DFT-HSE06 predicts that In on Hf's site next to interstitial H in monoclinic HfO2 in P21/c (charge -1, spin 1/2, about C1 symmetry, nucleus: Hf with 7 O at 2.04 to 2.26 Å, 5.65 Å from the atom with the most spin) (remark: this charge is never the stable one) has a site spin magnetisation (Voronoi-cell integration) of 0.009 electrons and a d-projected spin magnetization within the atom's PAW sphere of 0.008 electrons.
DFT-HSE06 predicts that the aluminum–beryllium complex (Al_Si–Be_Si) in 4H-SiC (4H polytype, charge 0, spin 1/2, on the hexagonal site of Si and the quasi-cubic site of Si, about Cs symmetry, nucleus: C with 1 Be at 1.74 Å, 2 Si at 1.85 Å and 1 Al at 2.08 Å, 3.05 Å from the atom with the most spin) (remark: the ground state is unsure; may be spin-contaminated) has a site spin magnetisation (Voronoi-cell integration) of -0.206 electrons, a l = 0 projected spin population in the atom's PAW sphere of -0.004 electrons and an atomic p spin population ρ_p (PAW sphere) of -0.109 electrons.
DFT-HSE06 predicts that a manganese-for-hafnium substitution in zircon-type HfSiO4 (charge +2, spin 5/2, about Cs symmetry, nucleus: Mn with 6 O at 1.85 to 2.07 Å, part of the defect and with the most spin) has a site spin magnetisation (Voronoi-cell integration) of 3.032 electrons, a l = 0 projected spin population in the atom's PAW sphere of 0.015 electrons, an atomic p spin population ρ_p (PAW sphere) of 0.025 electrons and a d-projected spin magnetization within the atom's PAW sphere of 2.990 electrons.
PBEsol on HSE06 geometries predicts that the yttrium–yttrium complex (Y_Zr–Y_Zr) in monoclinic ZrO2 in P2_1/c (charge -1, spin 1/2, about C1 symmetry, nucleus: Y with 7 O at 2.18 to 2.32 Å, part of the defect, 2.27 Å from the atom with the most spin) (remark: this charge is never the stable one) has a site spin magnetisation (Voronoi-cell integration) of -0.005 electrons.
DFT-HSE06 predicts that the selenium–chlorine complex (Se_Si–Cl_i) in diamond cubic Si (charge 0, spin 1/2, about Cs symmetry, nucleus: Si with 4 Si at 2.36 to 2.37 Å, 5.84 Å from the atom with the most spin, mean of 2 alike) (remark: probably depends on the cell's size; sensitive to the k-mesh) has a site spin magnetisation (Voronoi-cell integration) of 0.005 electrons, a l = 0 projected spin population in the atom's PAW sphere of 0.002 electrons and an atomic p spin population ρ_p (PAW sphere) of 0.001 electrons.
DFT-HSE06 predicts that O on P's site next to interstitial H in zinc-blende InP in F-43m (charge +1, spin 1/2, about C3v symmetry, nucleus: In with 1 O at 2.39 Å, 3 P at 2.52 to 2.55 Å and 1 H at 2.70 Å, 2.7 Å from the atom with the most spin, mean of 3 alike) (remark: this charge is never the stable one) has a site spin magnetisation (Voronoi-cell integration) of 0.021 electrons, a l = 0 projected spin population in the atom's PAW sphere of 0.002 electrons and an atomic p spin population ρ_p (PAW sphere) of 0.018 electrons.